DFT results

We ran r²SCAN+rVV10 on the (120) surface of MgCdSe2 in Pna21 and found that its valence band maximum below the vacuum level is 6.25 eV.
We ran r²SCAN+rVV10 on the (001) surface of Cs2ZnZrSe4 in Fddd and found that its valence band maximum below the vacuum level is 4.85 eV.
We ran r²SCAN on Li2BaGeTe4(100) in I-42m, tetragonal and found that its valence band maximum below the vacuum level is 5.73 eV.
We ran r²SCAN+rVV10 on the (001) surface plane of CsYTe4 (cesium yttrium telluride) in P4/nbm, tetragonal and found that its valence band maximum below the vacuum level is 1.14 eV.
We ran r²SCAN on Bi2Si3O9(0001) in P6_3/m, hexagonal and found that its valence band maximum below the vacuum level is 4.84 eV.
We ran r²SCAN on wurtz-stannite Cu2MnSiS4(010) and found that its valence band maximum below the vacuum level is 5.33 eV.
When the (010) surface of In3GaN4 in Cm is calculated with r²SCAN, the valence band maximum below the vacuum level is 5.48 eV.
When the (101) surface plane of Ca2HgZnS4 (calcium mercury zinc sulfide) in I-42m, tetragonal is calculated with r²SCAN+rVV10, the valence band maximum below the vacuum level is 5.77 eV.
We ran r²SCAN+rVV10 on the (010) surface of RbTbZnTe3 in Cmcm (remark: 4f levels left out) and found that its valence band maximum below the vacuum level is 3.18 eV.
When double perovskite Cs2NaBiBr6(110) is calculated with r²SCAN+rVV10, the valence band maximum below the vacuum level is 6.42 eV.
When TaSbO4(1-20) in P-1, triclinic is calculated with r²SCAN, the valence band maximum below the vacuum level is 6.69 eV.
When the (21-31) surface plane of Sc3AlO6 (scandium aluminum oxide) in R-3, rhombohedral is calculated with r²SCAN, the valence band maximum below the vacuum level is 6.06 eV.
When Ag2HgGeTe4(001) in I-42m, tetragonal is calculated with r²SCAN+rVV10, the valence band maximum below the vacuum level is 5.06 eV.
When zircon-type holmium(III) arsenate(100) is calculated with r²SCAN+rVV10 (remark: 4f levels left out), the valence band maximum below the vacuum level is 7.84 eV.
We ran r²SCAN on the (011) surface of Al2HfO5 in Cmcm and found that its valence band maximum below the vacuum level is 6.77 eV.
When brownmillerite-type Sr2MnGaO5(010) is calculated with r²SCAN, the valence band maximum below the vacuum level is 5.11 eV.
We ran r²SCAN on the (100) surface plane of Ag2CuTaTe4 (silver copper tantalum telluride) in P-42m, tetragonal and found that its valence band maximum below the vacuum level is 4.45 eV.
When the (100) surface plane of Mn3In2Cl8 (manganese indium chloride) in C2/m, monoclinic is calculated with r²SCAN, the valence band maximum below the vacuum level is 5.63 eV.
When the (102) surface of AgBe2GaS4 in I-42m is calculated with r²SCAN, the valence band maximum below the vacuum level is 5.84 eV.
When PdTeCl2(001) in P-1, triclinic is calculated with r²SCAN+rVV10, the valence band maximum below the vacuum level is 6.96 eV.
We ran r²SCAN+rVV10 on Te2SO7(010) in Pmn2_1, orthorhombic and found that its valence band maximum below the vacuum level is 8.56 eV.
When the (102) surface plane of MgHgCd2S4 (magnesium mercury cadmium sulfide) in I-42m, tetragonal is calculated with r²SCAN+rVV10, the valence band maximum below the vacuum level is 6.27 eV.
When the (100) surface of Tl2AlF5 in P4/mmm is calculated with r²SCAN+rVV10, the valence band maximum below the vacuum level is 6.48 eV.
We ran r²SCAN on BaSb2B2O7(0001) in R32, rhombohedral and found that its valence band maximum below the vacuum level is 5.88 eV.